First-principles data

Crystal; Symmetry; System; Theory; Remark; Smallest-magnitude principal value of the ²⁹Si hyperfine tensor [MHz]; ²⁹Si principal hyperfine coupling constant (intermediate in magnitude) [MHz]; Silicon-29 hyperfine interaction along the principal axis of strongest coupling [MHz]
4H-SiC; -; vacancy–Sc complex (V_C–Sc_Si), 4H polytype, charge -2, spin 1/2, on the hexagonal site of C and the quasi-cubic site of Si, about Cs symmetry, nucleus: Si with 3 C at 1.90 to 1.95 Å, 2.73 Å from the atom with the most spin, mean of 2 alike; HSE06; the isotropic part lacks core polarization; -244; -250; -324
quartz (SiO2); P3_221; Hf–Ge complex (Hf_Si–Ge_Si), charge -1, spin 1/2, about C1 symmetry, nucleus: Si with 4 O at 1.59 to 1.63 Å, 3.08 Å from the atom with the most spin; HSE06; "a lower, rearranged state exists; the isotropic part lacks core polarization"; -9.11; -9.57; -11.7
HfSiO4; I4_1/amd; Si–B complex (Si_Hf–B_Si), charge 0, spin 1/2, about C1 symmetry, nucleus: Si with 4 O at 1.59 to 1.66 Å, 3.13 Å from the atom with the most spin; HSE06; "a lower, rearranged state exists; the isotropic part lacks core polarization"; 5.97; 7.05; 8.93
Si; -; Sn–Au complex (Sn_Si–Au_Si), charge +1, spin 1, about C3v symmetry, nucleus: Si with 3 Si at 2.34 to 2.36 Å and 1 Au at 2.42 Å, 2.42 Å from the atom with the most spin, mean of 3 alike; HSE06; "the ground state is unsure; the isotropic part lacks core polarization"; -16.3; -17.1; -63.0
zircon (ZrSiO4); -; Y–N complex (Y_Zr–N_O), charge 0, spin 1, about Cs symmetry, nucleus: Si with 3 O at 1.58 to 1.60 Å and 1 N at 1.78 Å, 1.78 Å from the atom with the most spin; HSE06; the isotropic part lacks core polarization; 24.4; 25.4; 25.5
zinc-blende SiGe; -; Fe-on-Si substitution (Fe_Si), an ordered alloy, charge 0, spin 2, about C3v symmetry, nucleus: Si with 4 Ge at 2.40 to 2.42 Å, 3.88 Å from the atom with the most spin, mean of 3 alike; HSE06; the isotropic part lacks core polarization; -2.85; -2.92; -3.16
beta-Si3N4; -; Ge–B complex (Ge_Si–B_Si), charge 0, spin 1/2, about Cs symmetry, nucleus: Si with 4 N at 1.73 to 1.76 Å, 3.22 Å from the atom with the most spin, mean of 2 alike; HSE06; the isotropic part lacks core polarization; 3.36; 4.98; 5.12
Si2N2O; Cmc21; B on Si's site next to P on Si's site, charge -1, spin 1/2, about C1 symmetry, nucleus: Si with 1 O at 1.63 Å and 3 N at 1.71 to 1.73 Å, 4.65 Å from the atom with the most spin; HSE06; "this charge is never the stable one; the isotropic part lacks core polarization"; -12.4; -12.6; -16.5